Computed values

ωB97X-D3(BJ) run on gaseous Se(SiH3)⁺, triplet, cation of: (silyl)selenium finished: distance between Se and Si = 2.382 angstrom